Q: What does optB88-vdW on rev-vdW-DF2 geometries give for an ordered monolayer of the phosphonic acid C2H7O3P (R-PO(OH)2 → RPO3H* + H*, R = ethyl, H* on a surface anion) on bare rutile TiO2(110) (3.49 molecules per nm², 2 per cell) (remark: this kind of calculation missed its lab check; sensitive to the slab's thickness; such changes were mostly too negative; protons moved, so the layer isn't quite the equation's product)?
A: The change in work function on coating (the step in the vacuum level, with no band bending) is -1.63 eV.

Q: What does BEEF-vdW on rev-vdW-DF2 geometries give for an ordered monolayer of the sulfonic acid C12H26O3S (R-SO3H → RSO3* + H*, R = dodecyl, H* on a surface anion) on bare MgO(100) surface (3.25 molecules per nm², 2 per cell) (remark: this kind of calculation missed its lab check; such changes were mostly too negative)?
A: The change in work function on coating (the step in the vacuum level, with no band bending) is 1.43 eV.

Task: estimate the optB88-vdW on rev-vdW-DF2 geometries result for an ordered monolayer of the alcohol C10H5F17O (R-OH → RO* + ½ H2, R = 1H,1H,2H,2H-perfluorodecyl) on adsorbate-free Ag(111) surface (2.32 molecules per nm², 1 per cell) (remark: this kind of calculation missed its lab check; such changes were mostly too negative; noisy by about 0.05 eV).
Answer: change in work function on coating -0.10 eV

Q: What does rev-vdW-DF2 give for an ordered monolayer of the thiol C11H22S (R-SH → RS* + ½ H2, R = undec-10-enyl) on adsorbate-free Rh(111) surface (4.6 molecules per nm², 2 per cell) (remark: this kind of calculation missed its lab check; such changes were mostly too negative)?
A: The change in work function on coating is -1.42 eV.